formula  system  theory  remark  N 1s binding energy (referenced to the vacuum level, calibrated to one measured line) [eV]
β-Si3N4(0001) with 6.0 NH2 and 6.0 NH per nm²  surface N atom (bonded to 3 Si; 2.9 Å below the surface's top heavy atom; one of 12 alike)  PBEsol ΔSCF on r2SCAN+rVV10 geometries  its lab check passed, but had no case like this  400.77